DFT results

| Crystal | System | Theory | Remark | Formation energy relative to Ru(s), CH4(g), NH3(g), H2O(g) and H2(g) [eV] |
|---|---|---|---|---|
| Ru(Me-amd)(CO)2 adsorbed on Ru(10-11) | Me-amd: N,N'-dimethylacetamidinate | RPBE//rev-vdW-DF2 | the same calculation in rev-vdW-DF2 missed its lab check | 7.97 |